Computed values

Calculations on La3Ce [Pm-3m] with PET-OMat-S (machine-learned potential) yield an enthalpy of mixing ΔH_mix with respect to pure Fm3̄m cerium and Fm3̄m lanthanum of 71.07 meV atom⁻¹.